DFT results

* PdH (space group P3m1): PBEsol logarithmic mean energy of the phonons that couple 27.1 meV, London penetration depth without defects 38 nm, coherence length without defects 392 nm, spread of the superconducting gap over the Fermi surface 76 %, product of λ and the phonons' mean square energy 1533 meV²
* Rb3Au3Sb2 (space group R-3m), temperature: 600, carriers: holes, doping: 19: phonons at Γ and the response to a field (r2SCAN+rVV10) static permittivity, as AMSET was given it 13.5, polar phonon's effective energy 8 meV
* YIrBi (space group F-43m): linear response in PBEsol electron-phonon coupling λ 0.52
* Ca(HSeO₃)₂·H₂O (space group P-1): r2SCAN+rVV10 net magnetic moment 0.00 μB/atom
* β-PbO (space group Pbcm): r2SCAN+rVV10 lowest optical vibration at Γ 57 cm⁻¹, highest vibration at Γ, with the longitudinal shift 534 cm⁻¹, mean frequency of the polar vibrations 75 cm⁻¹
* LaWN₃ (space group R3c): r2SCAN, averaged at 300 K mean hole mass 1.42 mₑ
* Mo2SbS2 (space group P21/m): r²SCAN formation energy -0.61 eV/atom
* HfTiN₂ (space group R-3m): r²SCAN formation energy -1.89 eV/atom
* AlGeTe (space group R-3m): r2SCAN+rVV10 net magnetic moment 0.00 μB/atom
* DySCl (space group Pmmn): r2SCAN+D4 volume 26.7 Å³/atom
* Li₂AgSb (space group F-43m): r²SCAN electronic permittivity 15.43, lowest optical vibration at Γ 107 cm⁻¹, highest vibration at Γ, with the longitudinal shift 305 cm⁻¹, mean frequency of the polar vibrations 149 cm⁻¹
* LuPdAu₂ (space group P4/mmm): r²SCAN volume 18.3 Å³/atom